Simulation summary

formula; space group; functional; intrinsic thermopower at 900 K with a scattering rate proportional to the density of states [uV/K]
FeZrTe; F-43m; HSE06+SOC; 213